Computed values

compound, space group, system, functional, remark, result
rupture of the Si–H bond in SiF₃-H on reaction with F⁻ in aqueous medium, -, "3 further explicit waters, etchant at 1 mol/L, associative path", PBE0-D3(BJ)/SMD//B3LYP-D4, this method missed its lab check, "Gibbs energy of the reactant complex relative to the separated reactants (25 °C) 31.3 kJ/mol; Gibbs energy of the first intermediate relative to the separated reactants (adduct, 25 °C) -27.7 kJ/mol; Gibbs energy of the second transition state relative to the separated reactants (Si-O forms, 25 °C) -8.3 kJ/mol; Gibbs energy of the second intermediate relative to the separated reactants (adduct, 25 °C) -12.4 kJ/mol; Gibbs energy of the third transition state relative to the separated reactants (Si-H breaks and 3 H transfers, 25 °C) 38.5 kJ/mol; Gibbs energy of the product complex relative to the separated reactants (25 °C) -107.7 kJ/mol"
CoSi, P2₁3, "freestanding 1.1-nm-thick (100)-oriented thin film, 20 atomic layers, both faces Co/Si-terminated and cut 0.87 Å above the next Co/Si layer, with 5.2 F atoms/nm² adsorbed in an ordered layer on the top face, 300 K, current along the less conductive in-plane <100> axis", RPBE on rescaled r²SCAN geometries, not checked against measurements; functionals differ widely on its moments, ballistic conductance per width 2.99 G₀/nm; ballistic conductance per cross-sectional area 0.208 ×10¹⁵ S/m²; ratio to the bulk's ballistic conductance per area 2.76; ratio to the bulk's conductivity (at the same constant relaxation time) 2.08; share of the ballistic conductance in the majority spin channel 55 %; ratio to the clean film's ballistic conductance (along the same crystal direction) 0.750
"Ru(0001), with a quarter layer of O in hcp hollows (2×2)", -, "surface Ru atom (bonded to 2 H and 9 Ru, and to Si of the adsorbate; 1.1 Å below the adsorbate-free surface's top heavy atom) beside reacted SiH3(NiPr2) (split into C6H14NSi (on O and Ru) and 3 × H (on Ru)), coverage 0.99 per nm²", r²SCAN+rVV10, other products may be lower, shortest bond length Ru-H 1.77 Å; longest bond length Ru-H 1.78 Å; shortest bond length Ru-Ru 2.63 Å; longest bond length Ru-Ru 2.79 Å; bond length Ru-Si (to the adsorbate) 2.44 Å
a-InGaZnO₄ (6.9 OH/nm²), -, "Cl atom (in ClH2Si; bonded to Si) of reacted SiH2Cl2 (split into ClH2Si (on O) and Cl (on Ga)), coverage 0.86 per nm²", r²SCAN+rVV10, "one small patch, and a learned potential made the glass; the surface is metastable, as it has a lower form; other products may be lower", bond length Cl-Si 2.08 Å; height above the adsorbate-free surface's top heavy atom 0.4 Å
non-crystalline In-Ga oxide of metal composition In:Ga = 1:5, -, "Ga atom (neighbours O at 1.89, 1.92, 2.04 and 2.05 Å; H at 1.62 Å; nearest metal Ga at 3.09 Å; 1.62 Å from the defect) at an O vacancy holding one H (charge +1; as H on metal; the missing O was bonded to 1 In and 2 Ga; nearest metals Ga at 1.8 Å, In at 2.2 Å, Ga at 2.3 Å, Ga at 3.4 Å and Ga at 3.7 Å)", DFT-r2SCAN, "not checked against measurements; a learned potential made the glass; without the cell's charged background, about 0.2 eV higher per unit of positive charge; with the core hole its sign may differ", initial-state Ga 1s binding-energy shift (relative to its element's mean in the defect-free film) 0.35 eV; initial-state Ga 1s binding-energy shift (relative to the same atom without the defect) 0.33 eV
an isolated pair of neutral Ru atoms, -, "lowest electronic state found, spin-unrestricted", scalar-relativistic MP2, "less sure, as one determinant describes the pair poorly; unlike r2SCAN's", net number of unpaired spins (1.3 Å apart) 2; net number of unpaired spins (1.4 Å apart) 2
gas-phase dissociative electron attachment e⁻ + nPrNH2 → CH3CH2CHNH2⁻ + H, -, parent molecule: propylamine, B2GP-PLYP-D3(BJ)//ωB97X-D3(BJ), not checked against measurements, thermochemical threshold energy at 0 K 4.17 eV
clean TiN(100) surface, -, "reaction toluidine → C7H8N* + H* (by N-H scission, with the H going to the surface's N; toluidine = p-toluidine), 1.16 nm² cell", rev-vdW-DF2//r²SCAN+rVV10, not checked against measurements, reaction energy (from the separated reactants to the adsorbed products) -0.53 eV